Computed values

Calculations on a full inhibitor layer of methanesulfonic acid (bound by MeSO3H + OH* → CH3SO3* + H2O) on amorphous SiO₂ surface with an OH density of 4.1 nm⁻² (1.45 nm² cell, 3.4 molecules per nm²) with r²SCAN+rVV10 (remark: one patch of a glass that a learned potential made; the slab has a lower form) yield a mean O-Si bond length to the surface of 1.65 Å, a Bader charge of the largest adsorbed moiety of a molecule, averaged over the molecules of -0.85 e and a change in the cell's dipole moment from the uninhibited surface (positive if its positive end points outward) of 0.15 e Å.

Calculations on an Ag-on-Co substitution in B20 cobalt monosilicide with DFT-r2SCAN (remark: not checked against measurements) yield a relaxation volume of 8.9 Å3, a rate of change of formation energy with (001) in-plane biaxial tensile strain of -169 meV/% and a strain coefficient of the formation energy for uniaxial stress along [100], tension positive of -61 meV/%.

With rev-vdW-DF2, we obtain for N2 adsorbed on Si-terminated hexagonal MoSi2(10-11) (remark: the surface itself rearranges) a shortest N–Si bond length between adsorbate and surface of 2.06 Å, a shortest N–Mo bond length between adsorbate and surface of 1.97 Å and a length of the N–N bond in the adsorbed state of 1.16 Å.

With CCSD(T)//ωB97X-D3(BJ), we obtain for the gas-phase dissociative ionization e⁻ + VO2Cl → VO2⁺ + Cl + 2 e⁻ (remark: not checked against measurements; some of this molecule's thresholds have a large triples correction) a reaction threshold energy from thermochemistry at 0 K of 12.82 eV.

With HSE06 on r²SCAN+rVV10 geometries, we obtain for cubic rocksalt (B1) GaN with magnesium and zirconium substituting 4.17% and 4.17% of the cations, respectively (stress-free, one quasi-random Ga44Mg2Zr2N48 cell) (remark: not checked against measurements) an E_VBM − E_VBM(wurtzite), aligned at the anions of 0.21 eV and a CBM relative to wurtzite CBM (aligned at the anions) of -1.03 eV.

Calculations on the gas-phase reaction GeH2(py) → GeH2 + pyridine (py: pyridine) with a collision-limit estimate on ωB97M-V//PBE0-D3(BJ) (remark: not checked against measurements) yield an upper bound on log10(k∞/s⁻¹) at 200 °C of 5.8, an upper bound on log10(k∞/s⁻¹) at 300 °C of 7.7 and an upper bound on log10(k∞/s⁻¹) at 400 °C of 9.1.

With r²SCAN molecular dynamics, we obtain for a recoiling Ge atom in SiGe (F-43m) (bonded to 4 Si, 144-atom cell at 0 K, kicked along [1 0.08 0.09], 55° from pointing at a bonded neighbour, on a line that passes 1.4 Å from the Si atom 4.4 Å ahead) (remark: not checked against measurements; from the kinematics of one head-on collision with a free atom) a threshold Xe ion energy for any lasting displacement damage of 21.5 eV and a minimum incident electron energy to transfer the threshold displacement energy (any surviving defect) of 452 keV.

Calculations on the (0001) intrinsic stacking fault with ...ABABCBCB... stacking in GaN (gallium(III) nitride) (P6₃mc) (under 2% tensile biaxial strain in the plane, repeated every 49 Å) with DFT-r2SCAN (remark: not checked against measurements) yield a theoretical band gap reduction of 0.024 eV, a valence-band offset relative to the perfect crystal (positive when the edge is higher) of 0.005 eV and a conduction band offset relative to the perfect crystal (positive upward) of -0.019 eV.

With harmonic transition-state theory on RPBE//rev-vdW-DF2, we obtain for the reaction Mo((CH3)3CN)2(N(CH3)2)(NH)* → Mo((CH3)3CN)2(HN(CH3)2)N* on Mo/N-terminated β-Mo2N(001) (remark: the program warned about an electronic state; a much lower path may exist) a decadic logarithm of the forward rate coefficient in s⁻¹ at 200 °C of -3.5, a decadic logarithm of the forward rate coefficient in s⁻¹ at 300 °C of -0.5, a decadic logarithm of the forward rate coefficient in s⁻¹ at 400 °C of 1.6 and a log10 of the reverse rate constant in s⁻¹ at 300 °C of 6.9.

Calculations on P_S substitutional impurity in free-standing monolayer SnS with a puckered honeycomb lattice with rev-vdW-DF2 (remark: such values missed their lab check) yield an E(0/1+) - E_VBM of 0.28 eV, an E_CBM - E(0/1+) of 1.22 eV, an ε(+1/0) vs. vacuum of -4.51 eV, an E(1−/0) - E_VBM of 0.41 eV, an E_CBM - E(1−/0) of 1.10 eV and an ε(0/-1) vs. vacuum of -4.38 eV.

Calculations on the gas-phase dissociation Hf(NEtMe)4⁻ → Hf(NEtMe)3 + NEtMe⁻ with ωB97M-V//ωB97X-D3(BJ) (remark: not checked against measurements; more diffuse functions might bind the anion more; the ion is at best metastable) yield a dissociation energy D_0 of 2.88 eV.

Calculations on a defect pair of H in an interstitial position and interstitial O in monoclinic zirconium oxide (P2₁/c) (charge 0, spin 1/2, about C1 symmetry, nucleus: Zr with 8 O at 2.06 to 2.31 Å, 2.2 Å from the atom with the most spin) with DFT-HSE06 (remark: this charge is never the stable one; the isotropic part is numerically unsure by about 3 MHz; the isotropic part lacks core polarization) yield a ⁹¹Zr isotropic hyperfine coupling constant of 15.0 MHz.

With DFT-HSE06, we obtain for Cu_Se defect in a free-standing 2H-WSe₂ monolayer (remark: such sites, shapes and spins missed their lab check) a net spin magnetic moment (q = -1) of 2 Bohr magnetons, a shortest Cu–W bond length, charge state -1 of 2.59 Å and a net atomic charge of Cu from Bader analysis, charge state -1 of 0.00 e.

With PBEsol (partly with r²SCAN force constants) + T-matrix and Boltzmann transport, we obtain for H in an interstitial position in diamond-cubic germanium (charge +1, no free-carrier scattering, 1e20 defects/cm³) (remark: the same calculation in r2SCAN missed its lab check on dopants that give free carriers; the host's gap nearly or wholly closes in this functional; rough, as an atom is too loosely held to be harmonic) a lattice contribution to the thermal conductivity at 200 K of 64.8 W/mK, a lattice contribution to the thermal conductivity at 400 K of 31.5 W/mK and a lattice contribution to the thermal conductivity at 600 K of 20.3 W/mK.

With HSE06 on r²SCAN geometries, we obtain for an O atom (bonded to 3 In; 2.62 Å from the defect) at an O vacancy (charge +2; the missing O was bonded to 4 In; nearest metals In at 2.2 Å, In at 2.5 Å, In at 2.9 Å, In at 3.0 Å and In at 3.6 Å) in amorphous In2O3 (remark: such values missed their lab check; a learned potential made the glass) an electric quadrupole coupling constant C_Q of the O-17 nucleus of 6.20 MHz.

With DFT-r2SCAN, we obtain for a Zn atom (bonded to 5 O; 3.69 Å from the defect) at an O vacancy holding two H (charge 0; as two H on metals; the missing O was bonded to 1 Ga and 3 Zn; nearest metals Ga at 1.9 Å, Zn at 2.0 Å, Zn at 2.0 Å, Zn at 2.3 Å and Ga at 3.4 Å) in amorphous multicomponent oxide with In, Ga and Zn cations in a mole ratio of 1:3:6 (remark: not checked against measurements; a learned potential made the glass; with the core hole its sign may differ) an initial-state ΔBE(Zn 1s) vs. the Zn mean in the defect-free film of -0.55 eV and a Zn 1s binding energy shift without final-state effects, relative to the same atom in the absence of the defect of -0.02 eV.

Calculations on the reaction Si-N + H2 → Si-H + H-N of one molecule with one Si-N bond in a-SiOCN containing 11 at.% H (Si₄₀O₄₀N₁₈C₁₀H₁₄ cell) (at one 1.77 Å bond picked as typical, with the attacked Si bonded to 1 O, 2 N and 1 C, and the leaving N to 3 Si at angles of 107° and 122° to the bond) with rev-vdW-DF2 on r²SCAN+rVV10 geometries (remark: barely checked against measurements; the glass is a bond-switching model; probably about 0.2 eV too low, to judge by coupled cluster on molecules; the attacked bond doesn't fully break) yield a ΔE‡ (relative to the separated gas molecule and glass) of 2.46 eV and an energy barrier relative to the most stable pre-reaction complex at the bond of 1.09 eV.

Calculations on the gas-phase reaction SiCl3CH2CHCH2 → SiCl3CHCHCH2 + H with CCSD(T)//PBE0-D3(BJ) (remark: not checked against measurements) yield an enthalpy of reaction at 298 K of 359.2 kJ mol⁻¹.

Calculations on the aqueous cleavage of the Si-O bond of Si(CH3)-O at a corner of the cage Si4O6, whose other corners bear H (a cluster model of a low-k organosilicate) by water (3 further explicit waters, in pure water, direct path with no adduct) with LC-ωPBE-D3(BJ)/SMD//B3LYP-D4 (remark: this method missed its lab check) yield a ΔG(separated reactants → reactant complex) at 25 °C of 25.8 kJ mol⁻¹, a ΔG(separated reactants → TS, 25 °C) for concerted Si–O bond formation and cleavage with 4 H transfers of 81.0 kJ mol⁻¹ and a Gibbs energy ΔG of the post-reactive complex relative to the reactants at infinite separation (25 °C) of -43.9 kJ mol⁻¹.

With r²SCAN + SOC, we obtain for ZrCl (R-3m) (r2SCAN structure) (remark: without dispersion, so weakly bound layers or chains may lie too far apart; the lattice has imaginary phonons at 295 K in one or more functionals) a G/A (ballistic) across (0001) of 0.00812 ×10¹⁵ S/m², a G/A (ballistic) across (101̄0) of 0.0883 ×10¹⁵ S/m², a G/A (ballistic) across (112̄0) of 0.0884 ×10¹⁵ S/m² and a G/A (ballistic) across (101̄1) of 0.0877 ×10¹⁵ S/m².

With optB88-vdW//r²SCAN+rVV10, we obtain for (ethylcyclopentadienyl)(pyrrolyl)ruthenium adsorbed on native copper oxide modeled as Cu₂O(100) with 5.6 bridging OH nm⁻² (1.43 nm² cell) (remark: not checked against measurements) a molecular adsorption energy (negative if bound) of -1.22 eV.

Calculations on interstitial H near the interface of SiO2 on the polar faces of GaN (4.8 Å into the GaN from interface 2, the N face, (000-1), of GaN against SiO2, bonded to 1 N at charge +1, bonded to 3 Ga at charge -1) with DFT-HSE06 (remark: one site in one model) yield a net spin moment, q = +1 of 0.00 Bohr magnetons, a minimum bond length at the H atom (H–N bond), charge state +1 of 1.005 Å and an IAO charge on the hydrogen atom (q = +1) of 0.24 e.

Calculations on the reaction O-H* + Ru(C6H6)(chd) → O-Ru(C6H6)(chd·H)* (Ru(C6H6)(chd) = (benzene)(1,3-cyclohexadiene)ruthenium) on amorphous Al2O3 with 7.2 OH per nm² (1.11 nm² cell) with ωB97M-V//r²SCAN+rVV10 (remark: r2SCAN+rVV10 missed its lab check on barriers; a lower path may exist; one patch of a glass that a learned potential made; other bonds change too; the slab has a lower form) yield a transition-state energy relative to the separated reactants of -0.22 eV.

With DFT-PBEsol, we obtain for fcc metallic lithium a unit cell dimension a of 4.323 Å. In the lab, Li (Fm-3m) shows a = 4.388 Å (γ, cF4, cold worked below 72 K).

Calculations on the gas-phase reaction BiH2(CF3) → BiH2 + CF3 with a collision-limit estimate on ωB97M(2)//PBE0-D3(BJ) (remark: not checked against measurements) yield an upper bound on log10(k∞/s⁻¹) at 200 °C of -4.8, an upper bound on log10(k∞/s⁻¹) at 300 °C of -0.9 and an upper bound on log10(k∞/s⁻¹) at 400 °C of 1.8.

Calculations on the fragmentation of the Si(CH₃)₃(OC(CH₃)(CHC(CH₃)(O))) adsorbate into surface-bound Si(CH₃)₂(OC(CH₃)(CHC(CH₃)(O))) and CH₃ species on the ruthenium (0001) surface with optB88-vdW//rev-vdW-DF2 (remark: the same calculation in rev-vdW-DF2 missed its lab check) yield a forward barrier Ea,fwd, referenced to the adsorbed reactant of 1.02 eV and a saddle-point energy with respect to the gaseous reactant of -1.53 eV.

With B3LYP-D4/C-PCM with no outer waters, we obtain for aqueous [Sn(C6H5N3)(OH)(H2O)2]⁺ (distorted seesaw, singlet, ligand bound by 1 ring N, protonated at ring N; ligand, in any protonation state: benzotriazole) an O–H distance for the bond involving the most positive hydrogen atom of 0.972 Å, a zero-point energy (ZPE) of 443.9 kJ mol⁻¹ and a ligancy of Sn of 4.

With LAK on r²SCAN geometries, we obtain for an H that isn't a hydroxyl's at an O vacancy holding one H (charge 0; with one electron trapped on metals) in amorphous indium gallium oxide with an atomic In:Ga ratio of 1:2 (remark: not checked against measurements; a learned potential made the glass; such forms are almost never the stable ones; some sites may ionize in a larger cell) an A_iso(¹H) (avg. of 7 sites) of 71 MHz, a min a_iso(¹H) over 7 sites of 7 MHz, an isotropic part of the ¹H hyperfine tensor (highest value among 7 sites) of 164 MHz and a SD (1σ) of ¹H a_iso over 7 sites of 64 MHz.

Calculations on the second transition state in the aqueous cleavage of the Si-O bond of Si(NH2)2(OH)-OSiH3 (a cluster model of silicon oxynitride) by HF2⁻ (3 further explicit waters, etchant at 1 mol/L, associative path; at this point: Si-O forms) with B3LYP-D4/C-PCM yield a Si–O_LG distance (LG: leaving group) of 1.705 Å, a magnitude of the imaginary frequency ν‡ of 85 cm^-1, a Si-O distance (forming bond) of 2.520 Å and an angle between the forming bond and the leaving-group bond of 78 °.

Calculations on the first transition state in the aqueous oxidation of the Ge-H bond of Ge(OH)3-H by peracetic acid (3 further explicit waters, etchant at 1 mol/L, multistep oxidation; at this point: Ge-O forms and 2 H transfers) with ωB97M-V/SMD//B3LYP-D4 yield a Wiberg bond order between the central Ge and the leaving H of 0.85, an IAO net charge q(Ge) of the central atom of 1.45 e, a partial charge on the leaving hydrogen from intrinsic atomic orbital analysis of -0.13 e and a WBI of the forming Ge–O bond of 0.30.

Calculations on Bi at the Σ3 symmetric tilt boundary with (111) boundary plane and [11̄0] tilt axis in fcc Cu (one solute atom per 0.66 nm²) with DFT-r2SCAN (remark: not checked against measurements) yield an energy change on moving the solute from a substitutional site in bulk Cu to its most stable site on either fracture surface of -2.79 eV.

Calculations on a full inhibitor layer of (dimethylamino)trimethylsilane (bound by SiMe3(NMe2) → SiC3H9* + C2H6N*) on pristine amorphous HfO₂ (1.19 nm² cell, 0.8 molecules per nm²) with r²SCAN+rVV10 (remark: one more molecule would fit; one patch of a glass that a learned potential made; sensitive to the site) yield a vdW surface coverage fraction of 0.43, a largest pinhole diameter of 6.2 Å and an average elevation of the molecules' outermost atoms above the surface of 3.9 Å.